DFT results

At the r²SCAN level, wurtzite magnesium monosulfide [P6_3mc] shows a hole effective mass mh* harmonically averaged over directions of 0.750 mₑ.